Computed values

Formula  Space group  Functional  Result
MgV2O6  C2/m  r2SCAN  average O nearest-neighbor distance 1.718 angstrom
MgV2S2O4  C2/m, monoclinic  r2SCAN  average O nearest-neighbor distance 1.765 angstrom; average S nearest-neighbor distance 2.072 angstrom
Al2Si2S5O  Cm  HSE06  average O nearest-neighbor distance 1.680 angstrom; average S nearest-neighbor distance 2.150 angstrom
SnTaNbSO5  Cm, monoclinic  r2SCAN  average O nearest-neighbor distance 1.894 angstrom; average S nearest-neighbor distance 2.344 angstrom
Cs6B2SO5  Pm  r2SCAN  average O nearest-neighbor distance 1.378 angstrom; average S nearest-neighbor distance 1.944 angstrom